DFT results

According to r2SCAN+rVV10, the reaction Si-H + CH3OH → Si-OCH3 + H2 of one molecule with one Si-H bond in a-SiC:H with 42 at.% H (modeled as Si40C44H60) (at one 1.49 Å bond picked as typical, with the attacked Si bonded to 1 H and 3 C, and the leaving H to 1 Si, in the product) (remark: the glass is a bond-switching model) has a separation between the Si under attack and the incoming molecule's O of 1.64 angstrom.
According to r2SCAN+rVV10 with HSE06 band edges, interstitial N in orthorhombic Sb2Se3 (space group Pnma) (remark: a lower state may be missing) has a 0–0 transition energy for electron capture starting from charge state +3 of 0.95 eV.
At the harmonic transition-state theory on optB88-vdW//rev-vdW-DF2 level, the reaction HfBr4* + H* → HfBr3* + HBr* on Hf/N-terminated HfN(100) (remark: the same calculation in rev-vdW-DF2 missed its lab check on barriers; freeing the products takes more than this barrier; a reactant or product has no intact minimum) shows a log10 of the forward rate constant in s⁻¹ at 200 °C, per site at unit coverages of -21.3, a log10 of the forward rate constant in s⁻¹ at 300 °C, per site at unit coverages of -15.2 and a log10 of the forward rate constant in s⁻¹ at 400 °C, per site at unit coverages of -10.8.
At the rev-vdW-DF2 level, NH2 adsorbed on Mo(321) precovered with 14.4 NH per nm² (1.11 nm² cell) (remark: the search may have missed a lower arrangement of the layer) shows a Bader net charge Q_ads of -0.47 e, an adsorption-induced work function shift Δφ of -0.33 eV and a largest harmonic frequency of the adsorbed species of 3435 cm^-1.
At the r2SCAN+rVV10 level, perovskite-type SrTiO3 in which calcium replaces 2 of the strontium atoms and zirconium replaces 2 of the titanium atoms in 8 formula units (single SQS, zero stress, space group P1) (remark: not checked against measurements) shows an O-projected weight of the valence band edge of 0.97, a Ti character of the CBM of 0.88 and an O character of the CBM of 0.07.
At the transition-state theory on RPBE//r2SCAN+rVV10 level, the reaction Si3H8(g) → SiH(SiH3)2* + H* (dissociative adsorption) at the two atoms of one dimer (bare Ge and bare Ge) on otherwise Cl-terminated Ge(001)-(2×1) (cell cross-section 2.56 nm² parallel to the surface) (remark: r2SCAN+rVV10 missed its lab check on barriers) shows a log10 of the reaction rate per free site in s⁻¹ from the gas at 1 Torr and 300 °C of -6.0, a log10 of the reaction rate per free site in s⁻¹ from the gas at 1 Torr and 400 °C of -5.0 and a log10 of the reaction rate per free site in s⁻¹ from the gas at 1 Torr and 500 °C of -4.2.
According to PBEsol ΔSCF on r2SCAN+rVV10 geometries, an O atom (in C4H10AlO4; bonded to O and C) of the adsorbed product of the step O-AlMe(OiPr)* + O3 → O-AlMe(OCMe2-OOOH)* (earlier: AlMe2(OiPr) monomer binds at O-H and loses Me as CH4) on hydroxylated α-Al2O3(0001) (15.3 bridging OH/nm²) (surface coverage 0.73 nm⁻²) (remark: not checked against measurements; the product may have lower forms; less sure, as electrons probably drifted into a level that the hole pulls down) has an O 1s binding energy shift relative to O bonded to O in gas-phase O3 of -4.24 eV.
According to HSE06 on r2SCAN geometries, an In atom (bonded to 6 O; 3.75 Å from the defect) at an O vacancy with one H 2.7 Å away (charge -1; as H on metal; the missing O was bonded to 2 In and 1 Zn; the metals nearest to the vacant site are Zn at 1.7 Å, In at 1.7 Å, In at 2.3 Å, Zn at 3.2 Å and In at 3.3 Å) in low-density amorphous InGaZnO4 (5.53 g/cm³) (remark: such values missed their lab check, which had only other elements; a learned potential made the glass; metals trap two of the electrons, and in HSE06 such forms are almost never as stable as charge +1) has a ¹¹⁵In NMR quadrupolar coupling parameter C_Q of 238 MHz.
According to RPBE on rescaled r2SCAN geometries, a free-standing 1.16 nm thick (110) film of Ta2Si (space group I4/mcm) (11 atomic layers, both faces Ta-terminated and cut 0.75 Å above the next Si layer, 300 K, current along [001]) (remark: not checked against measurements) has a width-normalised ballistic conductance for a chemical potential shift of -0.2 eV of 8.86 G₀/nm, a width-normalised ballistic conductance for a chemical potential shift of -0.1 eV of 9.77 G₀/nm, a width-normalised ballistic conductance for a chemical potential shift of +0.1 eV of 9.81 G₀/nm and a width-normalised ballistic conductance for a chemical potential shift of +0.2 eV of 9.12 G₀/nm.
At the HISS level, a Si vacancy near the SiO2/Si(111) interface (0.7 Å into the Si from interface 2, at a site bonded to 1 O + 3 Si, Fermi level at the VBM of Si, against Si) (remark: one site in one model; a nearby site is lower; a lower state of another sort isn't counted; the defect moves or rebonds away from this site; not checked against measurements) shows an E_form(q = +2) of 4.29 eV.
At the r2SCAN ΔSCF on r2SCAN+rVV10 geometries level, a C atom (bonded to 3 H and Al; C-Al 1.99 Å) of intact adsorbed AlMe2Cl on hydroxylated monoclinic ZrO2(-111) surface (4.5 bridging OH/nm²) (surface coverage 0.75 nm⁻²) (remark: its lab check passed, but had no case like this; partly dissociated, with a bond stretched by over 18%; a bond of the surface opens) shows a binding energy E_b of the carbon 1s level with respect to the vacuum level of the surface without adsorbates (calibrated to one measured line) of 288.02 eV.
According to DFT-PBEsol, zinc blende GaN doped with 4.17% Cr on the cation sites (σ = 0, single SQS configuration, Ga46Cr2N48) (remark: not checked against measurements) has an a of 4.500 angstrom.